HSE03 predicts that the Fe_{In}^0 defect in Ti6FeIn2 [P-62m, No. 189] (27-site supercell) has a density of electronic states g(E) within roughly 0.4 eV on either side of the Fermi level of 0.882 states/eV per atom. HSE06 hybrid DFT predicts that the Sc_{Ge}^0 defect in Sc2GeTe [R-3m, No. 166] (28-site supercell) has a density of electronic states g(E) within roughly 0.4 eV on either side of the Fermi level of 0.378 states/eV per atom. HISS predicts that the Mg_{i}^0 defect in CaMg6Y2 [P-31m, No. 162] (54-site supercell) has a density of electronic states g(E) within roughly 0.4 eV on either side of the Fermi level of 0.627 states/eV per atom. r2SCAN meta-GGA predicts that Se substituting for S in Ag2CuSbS4 [I-42m] (1 in 16) (remark: doubtful: the average over energy may be far from the value at the Fermi level itself, and can even change the other way) has a density of electronic states g(E) within roughly 0.4 eV on either side of the Fermi level of 0.186 states/eV per atom. GGA-PBEsol gives TaNbN2 [P3m1, No. 156] a density of electronic states g(E) within roughly 0.4 eV on either side of the Fermi level of 0.202 states/eV per atom, an isotropic shear modulus μ (Hill approximation) of 221.3 GPa, a Young's modulus (Voigt–Reuss–Hill average) of 549.1 GPa, an elastic stiffness c11 of 650.9 GPa, an elastic stiffness c12 of 230.5 GPa and an elastic stiffness c13 of 184.9 GPa. SOGGA11 gives the H_{i}^0 defect in Sr2In2Al [C2/m, No. 12] (30-site supercell) a density of electronic states g(E) within roughly 0.4 eV on either side of the Fermi level of 0.483 states/eV per atom. AM05 predicts that Mo3W3Si2 [R32, No. 155] has a density of electronic states g(E) within roughly 0.4 eV on either side of the Fermi level of 0.451 states/eV per atom and an energy relative to the composition-weighted average of Mo3Si and W3Si in their Pm-3n forms of -3.809 meV atom⁻¹. PBEsol+D3(BJ) gives Ag5Al7 [Pm] a density of electronic states g(E) within roughly 0.4 eV on either side of the Fermi level of 0.325 states/eV per atom. WC gives Bi substituting for Sb (next to 3 Cr and 3 Fe) in CrFe3Sb4 [P-3m1] (1 in 16) a density of electronic states g(E) within roughly 0.4 eV on either side of the Fermi level of 1.145 states/eV per atom, a spin polarization P close to the Fermi level of -45.32 %, a total spin moment m_s of the cell of 37.78 μ_B and a largest atomic spin magnetic moment of 3.278 μ_B. OFR2 predicts that Ru2SnPb3 [Fmm2, No. 42] has a density of electronic states g(E) within roughly 0.4 eV on either side of the Fermi level of 0.800 states/eV per atom and an energy relative to the composition-weighted average of RuSn2 and RuPb2 in their I4/mcm forms of 12.60 meV atom⁻¹. optB88-vdW gives the F_{i}^0 defect in Ce3CoAlS7 [P63, No. 173] (24-site supercell) a density of electronic states g(E) within roughly 0.4 eV on either side of the Fermi level of 1.580 states/eV per atom, a spin polarization P close to the Fermi level of 71.12 %, a total spin moment m_s of the cell of 6.999 μ_B and a largest atomic spin magnetic moment of 1.269 μ_B. HSE12s predicts that Cd substituting for Au in AuSb2S2 [P-1] (1 in 6) has a density of electronic states g(E) within roughly 0.4 eV on either side of the Fermi level of 0.188 states/eV per atom. r²SCAN+SOC gives the H_{i}^0 defect in ScAgGa [P-6m2, No. 187] (36-site supercell) a density of electronic states g(E) within roughly 0.4 eV on either side of the Fermi level of 0.532 states/eV per atom. GGA-PBEsol predicts that ZnCu4NiSe8 [R3m, No. 160] has a density of electronic states g(E) within roughly 0.4 eV on either side of the Fermi level of 0.727 states/eV per atom and an energy relative to the composition-weighted average of Zn5NiSe8 and Cu5NiSe8 in their F-43m forms of 3.823 meV atom⁻¹. HSE06 hybrid DFT predicts that the Vac_{La}^0 defect in La2ScPt3Si4 [P-4m2, No. 115] (30-site supercell) has a density of electronic states g(E) within roughly 0.4 eV on either side of the Fermi level of 0.382 states/eV per atom. r²SCAN+SOC gives the Zn_{Sb}^0 defect in Rh4Zn3Sb [I4/mmm, No. 139] (32-site supercell) a density of electronic states g(E) within roughly 0.4 eV on either side of the Fermi level of 0.305 states/eV per atom. r²SCAN-L predicts that Ir8Mg5CdSi2 [Amm2, No. 38] has a density of electronic states g(E) within roughly 0.4 eV on either side of the Fermi level of 0.359 states/eV per atom. HSE06 hybrid DFT gives a neutral La vacancy (next to 9 Te) in La4SbTe7 [P-4m2] (24-atom cell) (remark: doubtful) a density of electronic states g(E) within roughly 0.4 eV on either side of the Fermi level of 0.309 states/eV per atom. OFR2 gives the Mn_{Si} defect in hexagonal pentaniobium trisilicide (1 out of 12) a density of electronic states g(E) within roughly 0.4 eV on either side of the Fermi level of 0.718 states/eV per atom. rVV10 gives the Mn_{Ga} defect in h-gallium(II) telluride (1 out of 16) (remark: doubtful: the moment doesn't fit the electron count, so bands are partly filled on this k-mesh) a density of electronic states g(E) within roughly 0.4 eV on either side of the Fermi level of 0.096 states/eV per atom, a spin polarization P close to the Fermi level of 42.18 %, a total spin moment m_s of the cell of 4.171 μ_B and a largest atomic spin magnetic moment of 3.879 μ_B. GGA-PBEsol gives the Hf_{Y} defect in Y2ScTe2 [P4/mbm, No. 127] (1 out of 12) a density of electronic states g(E) within roughly 0.4 eV on either side of the Fermi level of 0.909 states/eV per atom. GGA-PBEsol predicts that the Vac_{Ga}^0 defect in Sc3GaO [P63/mmc, No. 194] (30-site supercell) has a density of electronic states g(E) within roughly 0.4 eV on either side of the Fermi level of 0.951 states/eV per atom. GGA-PBEsol predicts that the Pd_{Ni} defect (site 1 of 5) in TaNi14Ga [P4/mmm, No. 123] (1 out of 28) has a density of electronic states g(E) within roughly 0.4 eV on either side of the Fermi level of 1.366 states/eV per atom, a spin polarization P close to the Fermi level of -32.69 %, a total spin moment m_s of the cell of 8.149 μ_B and a largest atomic spin magnetic moment of 0.644 μ_B. GGA-PBEsol gives the Vac_{Hf}^0 defect in Sc4HfNi5 [P4/mmm, No. 123] (40-site supercell) a density of electronic states g(E) within roughly 0.4 eV on either side of the Fermi level of 0.718 states/eV per atom. GGA-PBEsol gives the Vac_{Ga}^0 defect in MgPd2Ga [Fm-3m, No. 225] (32-site supercell) a density of electronic states g(E) within roughly 0.4 eV on either side of the Fermi level of 0.417 states/eV per atom. vdW-DF-cx gives Hf2ZnC [P63/mmc] a density of electronic states g(E) within roughly 0.4 eV on either side of the Fermi level of 0.592 states/eV per atom. r²SCAN+D3(BJ) gives Ca2ScRh7P3 [I-4m2] a density of electronic states g(E) within roughly 0.4 eV on either side of the Fermi level of 0.557 states/eV per atom. r2SCAN meta-GGA gives B2 YbIn a density of electronic states g(E) within roughly 0.4 eV on either side of the Fermi level of 0.411 states/eV per atom. r2SCAN meta-GGA predicts that the Sc_{Pt} defect in Pt2Al3 [P-3m1, No. 164] (1 out of 18) has a density of electronic states g(E) within roughly 0.4 eV on either side of the Fermi level of 0.214 states/eV per atom. optPBE-vdW gives Sr3Ti2AlO9 [P-3m1, No. 164] a density of electronic states g(E) within roughly 0.4 eV on either side of the Fermi level of 0.386 states/eV per atom. r²SCAN+SOC predicts that a neutral W-on-Rh antisite (site 1 of 2) in MgWRh6 [P4/mmm] (32-atom cell) has a density of electronic states g(E) within roughly 0.4 eV on either side of the Fermi level of 0.761 states/eV per atom. GGA-PBEsol gives the Vac_{Ca}^0 defect in CaAu3Al7 [R-3c, No. 167] (44-site supercell) a density of electronic states g(E) within roughly 0.4 eV on either side of the Fermi level of 0.351 states/eV per atom.